Computed values

ωB97M-V//r²SCAN+rVV10 predicts that the reaction O-H* + Hf(OiPr)4 → O-Hf(OiPr)3* + iPrOH (Hf(OiPr)4 = tetraisopropoxohafnium) at a full inhibitor layer of (dimethylamino)trimethylsilane (bound by SiMe3(NMe2) + H* → SiC3H9* + C2H7N; 2.5 per nm²) on non-crystalline HfO2 with 6.7 surface OH groups per square nanometer (cell footprint 1.19 nm²) (remark: not checked against measurements; a surface atom is drawn up, over an unknown barrier; one patch of a glass that a learned potential made; the top may be a constrained point on the way into the layer) has a transition-state energy referenced to the reactants at infinite separation of 0.15 eV and an inhibitor-induced shift in transition-state energy (inhibited minus uninhibited surface, each at its best site) of 2.89 eV.

optB88-vdW//r²SCAN+rVV10 predicts that the reaction GaMe3 → GaMe2* + Me* (GaMe3 = trimethylgallium) at a full inhibitor layer of butanethiol (bound by BuSH → C4H9S* + ½ H2; 5.6 per nm²) on clean TiN(100) (cell footprint 1.78 nm²) (remark: not checked against measurements; from a constrained structure, not a true saddle; the inhibitors move aside, over an unknown barrier; the reference layer relaxed to a lower form) has a transition-state energy referenced to the reactants at infinite separation of 3.30 eV and an inhibitor-induced shift in transition-state energy (inhibited minus uninhibited surface, each at its best site) of 3.36 eV.

r²SCAN+rVV10 gives the reaction O-[C3H9Si]* + Ni(dmap)2 → O-Ni(dmap)* + [C3H9Si]dmap (Ni(dmap)2 = bis(1-dimethylamino-2-propoxo)nickel) at a full inhibitor layer of (dimethylamino)trimethylsilane (bound by SiMe3(NMe2) + H* → SiC3H9* + C2H7N; 0.7 per nm²) on methyl-functionalized amorphous SiO2 (model of SiOCH) with 2.8 Si-CH3/nm² and 1.4 OH/nm² (cell footprint 1.45 nm²) (remark: not checked against measurements; an unconfirmed saddle; one patch of a glass that a learned potential made; the slab may have a lower form) a transition-state energy referenced to the reactants at infinite separation of 1.35 eV and an activation barrier relative to the adsorbed state of 2.24 eV.

r²SCAN+rVV10 gives the reaction Mo(cht)(CO)3 → Mo(cht)(CO)2* + CO* (Mo(cht)(CO)3 = tricarbonyl(cycloheptatriene)molybdenum) at a full inhibitor layer of butanethiol (bound by BuSH → C4H9S* + ½ H2; 6.1 per nm²) on clean tungsten (110) surface (cell footprint 1.48 nm²) (remark: not checked against measurements; from a constrained structure, not a true saddle; the inhibitors move aside, over an unknown barrier) a transition-state energy referenced to the reactants at infinite separation of 7.56 eV and an inhibitor-induced shift in transition-state energy (inhibited minus uninhibited surface, each at its best site) of 13.63 eV.